Simulation summary

At the r2SCAN+rVV10 level, a surface Rh atom (bonded to 9 Rh, and to C of the adsorbate; 0.1 Å above the adsorbate-free surface's top heavy atom) beside intact adsorbed CF3 on clean Rh(111) surface (surface coverage 1.01 nm⁻²) shows a shortest bond length Rh-Rh of 2.69 Å, a longest bond length Rh-Rh of 2.76 Å and a bond length Rh-C (to the adsorbate) of 2.01 Å.